First-principles data

harmonic transition-state theory on rev-vdW-DF2 predicts that the reaction Ta(CH3C(CH2)CH3)(CH3)3Cl* → Ta(CH3)3Cl* + CH3C(CH2)CH3* on Al-terminated Al3Ta(110) (remark: this method missed its lab check on barriers) has a log10(k1/s⁻¹), forward step, T = 200 °C of 10.3, a log10(k1/s⁻¹), forward step, T = 300 °C of 10.9, a log10(k1/s⁻¹), forward step, T = 400 °C of 11.3 and a base-10 logarithm of the per-site reverse rate constant in s⁻¹ at 300 °C and unit coverages of -1.8.

transition-state theory on HSE06-D3(BJ)//r2SCAN+rVV10 gives the reaction Ru(tmm)(CO)3 → Ru(tmm)(CO)2* + CO (Ru(tmm)(CO)3 = tricarbonyl(trimethylenemethane)ruthenium) at a full inhibitor layer of trimethoxy(propyl)silane (bound by Si(nPr)(OMe)3 + H* → SiC5H13O2* + CH4O; 1.6 per nm²) on non-crystalline Ta2O5 with 4.7 surface OH groups per square nanometer (A = 1.27 nm², P = 10 Pa) (remark: not checked against measurements; one patch of a glass that a learned potential made; the slab has a lower form; with estimated vibrations) an Arrhenius activation energy of the gaseous product's desorption step, 250 °C of 0.26 eV and a log10[k_des(product) (s⁻¹)] at 250 °C of 11.8.

PBE0-D3(BJ)/SMD//B3LYP-D4 with no outer waters gives the aqueous conversion of [Ni(C4H5NO4)(H2O)3] (octahedral, triplet, ligand bound by 1 amine N and 2 carboxyl O) to [Ni(C4H5NO4)(H2O)4] (octahedral, triplet, ligand bound by 1 amine N and 1 carboxyl O) (balanced by liquid water; ligand, in any protonation state: iminodiacetate) (remark: not checked against measurements) a ΔG° at 25 °C of 33.1 kJ mol⁻¹.

transition-state theory on r2SCAN+rVV10 predicts that the reaction Hf(NMe2)4 → C8H23HfN4* + H* (by C-H scission; Hf(NMe2)4 = tetrakis(dimethylamido)hafnium) at a full inhibitor layer of methoxytrimethylsilane (bound by SiMe3(OMe) → SiC4H11O* + ½ H2; 2.7 per nm²), less one molecule per cell, on W(110) (clean surface) (A = 1.48 nm², P = 10 Pa) (remark: not checked against measurements; assumes that the H is carried off; with estimated vibrations) has a log₁₀ of the net reaction rate per surface site (s⁻¹) at 150 °C, side reactions ignored of 0.9, a log₁₀ of the net reaction rate per surface site (s⁻¹) at 250 °C, side reactions ignored of -0.6 and a log₁₀ of the net reaction rate per surface site (s⁻¹) at 350 °C, side reactions ignored of -1.5.

DFT-r2SCAN gives the recoil ejection of SH from the surface of Ge(100)-(2×1), with one SH and one H on each dimer, and every SH on the same side of the row (SH with 1 S-Ge bond to the surface given a translational kick straight out along the normal, its S starting 0.23 Å under the highest atom, in a 1.28 nm² cell at 0 K) (remark: this method missed its lab check on differences between elements' cohesive energies) an energy cost of removing a neutral SH group with both fragment and surface held rigid of 2.97 eV.

DFT-r2SCAN predicts that an O atom (bonded to 1 In and 2 Ga; 3.36 Å from the defect) (the higher in shift of 2 such) at an O vacancy (charge 0; the missing O was bonded to 1 In and 2 Ga; nearest metals Ga at 1.6 Å, Ga at 1.7 Å, In at 2.2 Å, In at 3.3 Å and Ga at 3.5 Å) in amorphous In-Ga oxide (In:Ga = 1:2) (remark: not checked against measurements; a learned potential made the glass; with the core hole its sign may differ) has an initial-state O 1s core-level binding energy shift relative to the O average in the defect-free film of 0.01 eV and an O 1s binding energy shift in the initial-state approximation, relative to the same atom without the defect of -0.11 eV.

DFT-HSE06 predicts that a Si vacancy near the interface of pseudomorphic Si0.75Ge0.25 on Si(001) (interface 1, 2.1 Å into Si0.75Ge0.25, 4×Si coordination) (remark: one site in one model) has an integrated spin density in charge state 0 of 0.00 μB and a nearest Si–Si spacing across the vacancy for q = 0 of 2.88 angstrom.

DFT-HSE06 predicts that a Ge atom (bonded to 2 Si at 2.36 to 2.38 Å, 1 Ge at 2.44 Å and 1 Sb at 2.63 Å; bonded to the added Sb; 1.8 Å into the Si0.75Ge0.25 from the Si0.75Ge0.25/SiO2 interface at the channel's lower face) at a Si dangling bond (backed by two Ge and one O) with Sb in place of the Si (charge 0; at the Si0.75Ge0.25/SiO2 interface at the channel's lower face) in a stack of HfO2/SiO2 on Si0.75Ge0.25(001) pseudomorphically strained to Si (remark: one small model of the interface; the alloy is an ordered stand-in) has a germanium partial atomic charge (IAO scheme, ground state) of -0.19 e.

r2SCAN+rVV10 gives a single W adatom on Cu(111) with Zn in a quarter of its top layer (remark: this method missed its lab check on metal adatoms; the added element's arrangement is assumed) an Eb of the adatom relative to the free atom (negative = bound) of -3.230 eV.

r2SCAN+rVV10 gives one Na atom on free-standing monolayer 1H-WS2 with a vacancy of one W and three of its S neighbours (cut from the upper face) (where it lands from above) a Bader effective charge of Na, positive for electron loss of 0.89 e, a Na magnetic moment (Hirshfeld) of 0.01 μB, a M_tot of 1 μB, a shortest Na-S distance of 2.94 angstrom and a shortest Na-W distance of 3.27 angstrom.

DFT-HSE06 gives Al,Ce-codoped t-Hf0.5Zr0.5O2 (P42/nmc) with 12.5% Al and 6.25% Ce on the cation sublattice and 3.12% of O sites vacant for charge compensation (fully relaxed, single Hf13Zr13Al4Ce2O62 SQS) (remark: not checked against measurements; the tetragonal cell is distorted, and is tetragonal only on average) a shortest pseudocubic lattice parameter of 5.073 angstrom, a median of the three pseudocubic lattice parameters of 5.078 angstrom and a longest pseudocubic lattice parameter of 5.215 angstrom.

TASK gives the C interstitial near the SiO2/4H-SiC(11-20) interface (6.4 Å into the 4H-SiC from interface 1, bonded to 1 C + 2 Si at charge +2, bonded to 1 C + 3 Si at charge -2) (remark: one site in one model; shallow levels aren't counted) a favored charge state with the Fermi energy at the 4H-SiC VBM of 2 e and a lowest-formation-energy charge state at the 4H-SiC conduction band minimum of -2 e.

DD-PBE0 on HSE06 geometries gives interstitial B in 4H-SiC in P63mc (4H polytype, charge 0, spin 1/2, about Cs symmetry, nucleus: C with 4 Si at 1.88 to 1.91 Å, 2.99 Å from the atom with the most spin) (remark: this charge is never the stable one) an isotropic ¹³C hyperfine coupling constant of 11.7 MHz, a dipolar ¹³C hyperfine coupling constant T (A∥ = a_iso + 2T) of 0.91 MHz and a net spin within the atom's Voronoi cell of 0.009 electrons.

LAK with a full core hole on r2SCAN geometries predicts that an O atom (neighbours Ga at 1.89 Å (which has 4 O), Zn at 1.98 Å (4 O), Zn at 2.07 Å (4 O), In at 2.24 Å (5 O); 3.23 Å from the defect) at an O vacancy (charge +2; the missing O was bonded to 1 In, 1 Ga and 1 Zn; nearest metals Zn at 2.0 Å, Ga at 2.3 Å, In at 2.5 Å, Ga at 3.1 Å and Ga at 3.3 Å) in amorphous InGaZnO4 (1 eV broadening, energy scale calibrated to ZnO's measured peak) (remark: such values missed their lab check; a learned potential made the glass) has an onset energy of the oxygen K-edge NEXAFS spectrum at the 0.25 Mb level of 532.59 eV, an O K-edge XAS centroid (528–548 eV) of 538.31 eV, an O K-edge XAS peak position (1st of 2 peaks) of 534.1 eV and a photon energy of O K-edge absorption peak 2 of 2 of 542.7 eV.

rev-vdW-DF2 on r2SCAN+rVV10 geometries predicts that the reaction Si-O + HBr → Si-Br + H-O of one molecule with one Si-O bond in P-doped silica glass (PSG, atomic P/Si = 1/8, Si32P4O74 supercell) (one scissile bond of 1.63 Å selected for a low-lying transition state, with 4 O around the target Si and 2 Si around the leaving O, whose other bond is at 127° to it) (remark: the same calculation in r2SCAN+rVV10 missed its lab check on reaction energies; the glass is a bond-switching model) has a net reaction energy E_rxn (reference: molecule in vacuum and empty glass matrix, negative values favorable) of 0.37 eV.

PW6B95-D3(BJ)//ωB97X-D3(BJ) predicts that the gas-phase addition Ta((CH3)3CN)(N(CH3)2)3 + SiH4 → TaH(SiH3NC(CH3)3)(N(CH3)2)3 (remark: not checked against measurements) has a 298 K reaction enthalpy of -23.4 kJ mol⁻¹.

HSE06 ΔSCF on r2SCAN+rVV10 geometries gives a surface Al atom (bonded to 4 O; 2.4 Å below the adsorbate-free surface's top heavy atom) beside reacted SiCl4 (split into Cl2Si (on O) and 2 × Cl (on Al)) on bare, unpassivated amorphous Al2O3 (areal coverage of 0.90 per square nanometer) (remark: its lab check passed, but had no case like this; one small patch, and a learned potential made the glass; its calibration, in a metal, may not carry over; other products may be lower) a BE(Al 2p3/2) relative to E_vac of the surface prior to adsorption (single-line experimental calibration) of 80.61 eV.

ωB97M-V/SMD//B3LYP-D4 predicts that the aqueous cleavage of the Si-Sn bond of Si(OH)3-SnH3 (a cluster model of SiGeSn) by water (3 further explicit waters, in pure water, associative path) (remark: this method missed its lab check) has an overall free-energy barrier ΔG‡ (25 °C, largest climb from the reactants or any earlier minimum) of 59.0 kJ mol⁻¹ and a log10 of the Eyring rate constant per bond (s⁻¹) in pure water at 25 °C of 2.5.

optB88-vdW//rev-vdW-DF2 gives the bond scission of adsorbed CH3C(C)CHC(CH2)CH2 that gives CH3C(C)CC(CH2)CH2* and H* on ruthenium (10-15) (remark: not checked against measurements) a ΔEr (each adsorbed species calculated separately) of 0.18 eV.

HSE06 ΔSCF on r2SCAN geometries predicts that an O atom (neighbours Ga at 1.82 Å (which has 4 O), Zn at 1.97 Å (5 O), In at 2.03 Å (6 O)) in amorphous oxide with a metal composition of In:Ga:Zn = 1:3:6 (quenched sample no. 4, free of defects) (remark: not checked against measurements; a learned potential made the glass) has a XPS chemical shift ΔEb of the O 1s level relative to its mean in the defect-free film of -0.24 eV.

LAK with a full core hole on r2SCAN geometries gives an O atom (neighbours Zn at 1.92 Å (which has 4 O), In at 2.15 Å (5 O), In at 2.25 Å (6 O), In at 2.33 Å (6 O)) in amorphous oxide with a metal composition of In:Ga:Zn = 5:1:6 (quenched structure 4, no defects, broadening of 1 eV, energy axis shifted so the ZnO peak matches experiment) (remark: such values missed their lab check; a learned potential made the glass) an onset energy of the oxygen K-edge NEXAFS spectrum at the 0.25 Mb level of 531.65 eV, an O K-edge XAS centroid (528–548 eV) of 538.22 eV, an O K-edge XAS peak position (1st of 3 peaks) of 533.3 eV, a photon energy of O K-edge absorption peak 2 of 3 of 539.1 eV and an O K-edge absorption peak energy (3rd of 3 peaks) of 545.0 eV.

PBE0-D3(BJ)/SMD//B3LYP-D4 gives the aqueous cleavage of the Si-Ge bond of Si(GeH3)F2-GeH3 (a cluster model of SiGe) by water (3 further explicit waters, in pure water, associative path) (remark: this method missed its lab check; the change with temperature is unreliable; ωB97M-V's barriers for Ge and SiGe are far above those from measured etch rates) a log10 of the Eyring rate constant per bond (s⁻¹) in pure water at 80 °C of 2.4 and a log10 of the Eyring rate constant per bond (s⁻¹) in pure water at 160 °C of 2.8.

r2SCAN on r2SCAN+rVV10 geometries gives 2H-MoSe2 (P63/mmc) with Re on 12.5% of the Mo sites (2.0×10²¹ cm⁻³) (bulk layered crystal, periodic array of neutral dopants, at the undoped r2SCAN+rVV10 lattice, no spin-orbit coupling) (remark: not checked against measurements) a doping-induced valence band edge shift (aligned at the host cores) of -0.103 eV, a valence-band-edge spectral weight after doping of 97 %, an atom-projected weight of Re at the valence band edge EV of 5.5 %, a doping-induced conduction band edge shift (aligned at the host cores) of -0.108 eV, a band-unfolding weight of the CBM state of 81 % and a Re character at the bottom of the conduction band of 17 %.

ωB97M-V/SMD//B3LYP-D4 with 12 explicit outer waters gives the aqueous equilibrium [ReO3(OH)(H2O)] + Cl⁻ + H⁺ ⇌ [ReO3Cl(H2O)2] (remark: not checked against measurements, and ωB97M-V/SMD's mean absolute error on binding constants is 1.8 log units; a species may have a lower form) a base-10 logarithm of the equilibrium constant at 25 °C of -3.0 and a standard molar Gibbs energy of reaction at 25 °C of 16.9 kJ mol⁻¹.

DFT-r2SCAN predicts that Sn-doped, O-deficient polar orthorhombic Pca2_1 HfO2 with Sn on 3.12% of cation sites and uncompensated vacancies on 1.56% of O sites (fully relaxed at zero stress, one Hf31SnO63 special quasirandom structure, uniform switching path that exchanges the polar and spacer layers) (remark: the same calculation in r2SCAN+rVV10 missed its lab check; another path to the same state is lower; real films switch at far lower fields) has a forward-switching intrinsic Ec, from the steepest gradient of the energy–polarization path of 15.6 MV/cm and an intrinsic coercive field from the maximum slope of the switching path, backward of 16.5 MV/cm.

transition-state theory on rev-vdW-DF2//r2SCAN+rVV10 predicts that the reaction WF6 → WF5* + F* at a full inhibitor layer of acetic acid (bound by AcOH + OH* → C2H3O2* + H2O; 3.4 per nm²), less one molecule per cell, on non-crystalline SiO2 with 4.1 surface OH groups per square nanometer (A = 1.45 nm², P = 10 Pa) (remark: not checked against measurements; one patch of a glass that a learned potential made; the product can fall back, so it assumes a further step that takes 1 s; the slab has a lower form; with estimated vibrations) has a log₁₀ of the net reaction rate per surface site (s⁻¹) at 250 °C, side reactions ignored of -14.1, a log₁₀ of the net reaction rate per surface site (s⁻¹) at 400 °C, side reactions ignored of -14.1 and a log₁₀ of the net reaction rate per surface site (s⁻¹) at 550 °C, side reactions ignored of -14.1.

HSE06 + Boltzmann transport with a constant mean free path gives Hg2Pt in P4/mmm, #123 (r2SCAN-relaxed structure) (remark: the same calculation in r2SCAN missed its lab check; the lattice has imaginary phonons at 295 K in one or more functionals; the mean Hall coefficient's sign depends on the scattering that is assumed) a low-field ordinary Hall constant at 295 K for a field applied along the a direction (positive if hole-like) of 0.648 ×10⁻¹⁰ m³/C, a low-field ordinary Hall coeff. (295 K, B ∥ c, n-type negative) of 0.598 ×10⁻¹⁰ m³/C and an ordinary Hall effect (OHE) coefficient averaged over orientations at 295 K (weak field, negative for electrons) of 0.631 ×10⁻¹⁰ m³/C.

transition-state theory on HSE06-D3(BJ)//r2SCAN+rVV10 gives the reaction [C6H4N3]* + Ru(EtCp)2 → EtCp* + [C6H4N3]Ru(EtCp) (Ru(EtCp)2 = bis(ethylcyclopentadienyl)ruthenium) at a full inhibitor layer of benzotriazole (bound by benzotriazole + NH2* → C6H4N3* + NH3; 3.4 per nm²), less one molecule per cell, on non-crystalline Si3N4 with 4.3 surface NH2 and 4.3 surface NH per square nanometer (A = 1.16 nm², P = 10 Pa) (remark: not checked against measurements; from a constrained structure, not a true saddle; its edge-sharing tetrahedra may be unusually reactive; one patch of a glass that a learned potential made; the slab has a lower form; with estimated vibrations) a log10[k(250 °C)/s⁻¹] for the adsorbed precursor state reacting of -40.8.

transition-state theory on r2SCAN+rVV10 (no better than guessing on published processes) gives the initial uptake of bis(cyclopentadienyl)ruthenium after the inhibitor bis(dimethylamino)dimethylsilane (100 Pa; a layer with a one-molecule gap in each cell wherever it stays) on adsorbate-free TiN(100) versus a-Si3N4 with coverages of 4.3 NH2 nm⁻² and 4.3 NH nm⁻² (precursor gas at 10 Pa) (remark: this method missed its lab check on sticking probabilities; first steps on ideal surfaces, not a film's selectivity; one patch of a glass that a learned potential made; the limits are for a further step that takes 1 s or no time; the slab has a lower form; this approach missed its lab check on selectivity; uptake on TiN(100) is rough) a lower limit of lg(r_TiN(100)/r_Si3N4) at 350 °C of 9.5 and an upper limit of log10 of the uptake rate on TiN(100) over that on Si3N4 at 350 °C of 13.6.

a collision-limit estimate on CCSD(T)//PBE0-D3(BJ) predicts that the gas-phase reaction GeCl(NH2)3 → GeCl(NH2)2 + NH2 (remark: not checked against measurements) has a log10 of the upper limit to the high-pressure-limit rate constant (s⁻¹) at 200 °C of -21.6, a log10 of the upper limit to the high-pressure-limit rate constant (s⁻¹) at 300 °C of -14.5 and a log10 of the upper limit to the high-pressure-limit rate constant (s⁻¹) at 400 °C of -9.6.

ωB97M-V without VV10//ωB97X-D3(BJ) predicts that gaseous Ir(SiH3) (name: (silyl)iridium) has a molecular dipole moment of 2.60 D.

RPBE-D3//r2SCAN+rVV10 predicts that atomic H adsorbed on fluorinated rutile SnO2(110), with 4.7 terminal F and 4.7 bridging F per nm² (surface concentration 0.78E14 cm-2) (remark: not checked against measurements; a self-trapped state could be lower; the gap nearly closes, so it's sensitive to the cell and method; depends on the slab's thickness) has an adsorption energy E_ads (negative = exothermic) of -3.13 eV and a ΔE_ads relative to ½ H2(g) of -0.85 eV.